DFT results

DFT (PBE) run on B20 NiSi (P213) finished: density of states within about 0.2 eV of the Fermi energy = 0.342 states/eV per atom, shear modulus (VRH average) = 46.51 GPa, polycrystalline Young's modulus (Hill) = 128.4 GPa, C11 = 215.9 GPa, C12 = 161.4 GPa, C44 = 66.55 GPa; vs observed: NiSi (Pnma): Young's modulus 132 GPa (average in polycrystalline thin film)